First-principles data

1. ZnO(11-20) [P6_3mc] on ZnSnF6(01-12) [R-3]: r²SCAN+rVV10 work per unit area to separate the interface into two free surfaces 1.30 J/m², d_min (film–substrate) 1.99 angstrom, interfacial dipole shift -2.62 eV
2. P4/mbm Nb3Si2(110) on Imma Ca3GeO(100): r²SCAN+rVV10 (remark: this method failed a lab check: work of separation) work per unit area to separate the interface into two free surfaces 2.00 J/m²
3. InSe(0001) [P-6m2] on RbLuS2(0001) [R-3m]: r²SCAN+rVV10 work per unit area to separate the interface into two free surfaces 0.249 J/m², d_min (film–substrate) 3.68 angstrom, interfacial dipole shift 2.48 eV
4. Pnma Cr3C(010) on P63mc AlN(10-10): r²SCAN+rVV10 (remark: this method failed a lab check: work of separation) work per unit area to separate the interface into two free surfaces 3.18 J/m²
5. InP(110) [F-43m] on Li2Se(110) [Fm-3m]: r²SCAN+rVV10 work per unit area to separate the interface into two free surfaces 1.13 J/m², d_min (film–substrate) 2.51 angstrom, interfacial dipole shift 0.937 eV
6. HfO2(001) [P4_2/nmc] on SnO2(100) [P4_2/mnm]: r²SCAN+rVV10 work per unit area to separate the interface into two free surfaces 2.03 J/m², d_min (film–substrate) 1.99 angstrom, interfacial dipole shift -0.454 eV
7. MgF2(110) [P4_2/mnm] on KCl(100) [Fm-3m]: r²SCAN+rVV10 work per unit area to separate the interface into two free surfaces 0.335 J/m², d_min (film–substrate) 2.81 angstrom, interfacial dipole shift 0.691 eV
8. Fm-3m SrCl2(111) on Pnma MgB4(100): r²SCAN+rVV10 work per unit area to separate the interface into two free surfaces 0.400 J/m², d_min (film–substrate) 2.55 angstrom, interfacial dipole shift 0.100 eV
9. PdCoO2(0001) [R-3m] on Pr(0001) [P6_3/mmc]: r²SCAN+rVV10 work per unit area to separate the interface into two free surfaces 5.26 J/m², d_min (film–substrate) 2.28 angstrom, work function difference (PdCoO2 minus Pr) 4.52 eV
10. GaAs(110) [F-43m] on GaP(110) [F-43m]: r²SCAN+rVV10 work per unit area to separate the interface into two free surfaces 1.91 J/m², d_min (film–substrate) 2.34 angstrom, interfacial dipole shift -0.0592 eV
11. CsF(100) [Fm-3m] on As2Se3(010) [P2_1/c]: r²SCAN+rVV10 work per unit area to separate the interface into two free surfaces 0.256 J/m², d_min (film–substrate) 3.15 angstrom, interfacial dipole shift -0.478 eV
12. InF3(0001) [R-3c] on GaF3(10-11) [R-3c]: r²SCAN+rVV10 work per unit area to separate the interface into two free surfaces 1.44 J/m², d_min (film–substrate) 1.90 angstrom, interfacial dipole shift -1.14 eV
13. P-3m1 SiTe2(0001) on P63/mmc GaS(0001): r²SCAN+rVV10 (remark: this method failed a lab check: work of separation) work per unit area to separate the interface into two free surfaces 0.236 J/m²
14. F-43m GaAs(110) on R3m BaTiO3(11-20): r²SCAN+rVV10 work per unit area to separate the interface into two free surfaces 1.15 J/m², d_min (film–substrate) 1.97 angstrom, interfacial dipole shift 1.70 eV
15. W(100) [Im-3m] on Mo3Te4(10-11) [R-3]: r²SCAN+rVV10 work per unit area to separate the interface into two free surfaces 2.89 J/m², d_min (film–substrate) 2.70 angstrom, work function difference (W minus Mo3Te4) -0.774 eV
16. Nb(110) on TiN(110) (rock salt structure): r²SCAN+rVV10 reversible work per unit area to separate the interface into two free surfaces 3.78 J/m², work of adhesion (lesser of the work of separation and twice the metal surface energy) 3.78 J/m², equilibrium contact angle 58.3 degrees, interfacial separation 1.92 angstrom